Simulation summary

formula  symmetry  system  method  remark  result
ordered Ga0.125Al0.875N  Cm  gold in an interstitial position, ordered compound, μi set to the pure elements  hybrid DFT (HSE06)  a lower state may be missing; not converged with the cell's size; not checked against measurements  ΔEf(q = -1) with the Fermi energy at the VBM 14.26 eV
ordered Ga0.25Al0.75P  P-43m  tin incorporated on the gallium sublattice, alloy with ordered site occupancies, growth conditions best suited to forming the defect, μ_Sn − μ_Sn(elemental) = 0 eV, μ_Ga − μ_Ga(elemental) = -0.94 eV  r²SCAN with HSE06 band edges + a hydrogenic model with r²SCAN's band mass  not converged with the cell's size; not checked against measurements  ΔEf(q = 0) with the Fermi energy at the VBM 1.06 eV
ordered Mg0.75Cd0.25Te  P-43m  zinc incorporated on the cadmium sublattice, alloy with ordered site occupancies, growth conditions best suited to forming the defect, μ_Zn − μ_Zn(elemental) = -0.04 eV, μ_Cd − μ_Cd(elemental) = 0 eV  r²SCAN+rVV10 with HSE06 band edges  not checked against measurements  ΔEf(q = +2) with the Fermi energy at the VBM 0.70 eV; ΔEf(q = 0) with the Fermi energy at the VBM 0.12 eV; formation energy with the Fermi level at midgap 0.12 eV
silicon carbodiimide nitride (Si2CN4)  Aea2  ruthenium incorporated on the silicon sublattice, growth conditions Δμ_Ru = 0 eV and Δμ_Si = -2.98 eV, measured from the elemental solids or gases  r²SCAN with HSE06 band edges  the host itself is unstable; the chemical potentials are unsure; an unsure finite-size correction; not checked against measurements  ΔEf(q = -3) with the Fermi energy at the VBM 15.92 eV; ΔEf(q = -4) with the Fermi energy at the VBM 22.24 eV
ZrO2  Pca21  interstitial Cl, in the growth that favours it most, with chemical potentials relative to the elements of -1.2 eV for Cl  r²SCAN with HSE06 band edges  a lower state may be missing; not checked against measurements  ΔEf(q = -3) with the Fermi energy at the VBM 17.56 eV; ΔEf(q = -4) with the Fermi energy at the VBM 22.82 eV
hexagonal molybdenum ditelluride  -  platinum in an interstitial position, growth conditions chosen to minimise the dopant's formation energy, Pt chemical potential -0.57 eV referenced to the element  r²SCAN+rVV10 with HSE06 band edges  a lower state may be missing; the defect may not keep this charge in a larger cell; not checked against measurements  ΔEf(q = +2) with the Fermi energy at the VBM 1.89 eV; ΔEf(q = +1) with the Fermi energy at the VBM 1.70 eV; ΔEf(q = -1) with the Fermi energy at the VBM 3.52 eV
ordered GeSe0.75S0.25  P-1  lithium incorporated on the germanium sublattice, ordered alloy, Wyckoff 2i, coordinated by 1 S and 2 Se at an average distance of 2.53 Å, most favourable growth limit, chemical potentials relative to the elemental phases of -2.18 eV (Li) and 0 eV (Ge)  r²SCAN+rVV10 with HSE06 band edges  not checked against measurements  ΔEf(q = -1) with the Fermi energy at the VBM 1.06 eV; formation energy with the Fermi level at midgap 0.34 eV